DFT results

crystal & space group & case & method & result \\
\hline
C10H12N2 & Cc & at 1 GPa & r²SCAN0 & calculated direct band gap 4.810 eV \\
MgC2 & P42/mnm & ε_biax = +1.6% in the (001) plane, all other strains zero & GGA-PBEsol & strong-absorption onset (α = 10 μm⁻¹) 4.465 eV; reflectance at 589 nm 15.46 %; refractive index at 589 nm 2.296; imaginary refractive index (589 nm) 0.000; refractive index at 193 nm 1.716; imaginary refractive index (193 nm) 1.927 \\
SnNiIrZr & R3m & - & TASK & electronic DOS in a window of about ±0.2 eV centered on the Fermi energy 0.685 states/eV per atom; avg. Fermi velocity v_F 3.473 10⁵ m/s \\
Pd2Ni2Fe7Cu3 & P4mm & - & GGA-PBEsol & density ρ 9.210 g/cc; average nearest-neighbor distance 2.510 Å; cell length a 2.556 Å; length of lattice vector c 25.16 Å; average distance from the Cu site to its 12 nearest neighbors 2.541 Å \\
Ba2AgKSb2 & P-6m2 & - & r²SCAN & calculated VBM–CBM gap 0.00 eV \\
Zn2MnSrBaAs2O2 & I4mm & -0.5% equibiaxial strain in (001) & GGA-PBEsol & electronic DOS in a window of about ±0.2 eV centered on the Fermi energy 0.343 states/eV per atom; spin polarisation in the vicinity of the Fermi level -74.45 %; largest local spin magnetic moment μ_spin 3.928 Bohr magnetons; total energy per atom referenced to zero strain 0.428 meV atom⁻¹; average in-plane normal stress (+ tensile, − compressive) -0.645 GPa \\
Al4Ir3Co2 & Pmmm & moments aligned in the same direction & DFT-LDA & total magnetic moment per atom 0.38 μ_B/atom \\
LaLuAl2O6 & P4/mmm & - & GGA-PBEsol & cell volume per atom 10.3 Å3/atom \\
Ir4La2Mg3Ca & C222 & - & r²SCAN & density ρ 8.913 g/cc; average nearest-neighbor distance 2.735 Å; cell length a 5.973 Å; b-axis length 12.08 Å; length of lattice vector c 5.987 Å; average distance from the Ir site to its 9 nearest neighbors 2.945 Å \\
C7H8O2Te & P-1 & P = 2 GPa & rVV10 & cell volume per atom 9.5 Å3/atom \\
InScY2Na4S8 & C2/m & +3% equibiaxial strain in (100) & GGA-PBEsol & cell volume per atom 22.2 Å3/atom \\
NbHf4C3N2 & R-3m & - & SevenNet-0 (machine-learned potential) & lowest optical phonon frequency at Γ (imaginary shown as negative) 62.66 cm⁻¹ \\